First-principles data

| crystal | method | remark | Em of the Cl–vacancy complex on Cu sites, ∥ [11̄0] [eV] | Em of the Cl–vacancy complex on Cu sites, ∥ [112̄] [eV] |
|---|---|---|---|---|
| grain boundary diffusion of Cl along the Σ3(111)[11̄0] symmetric tilt boundary of fcc Cu | DFT (PBEsol) | the same calculation in r2SCAN missed its lab check | 1.07 | 1.07 |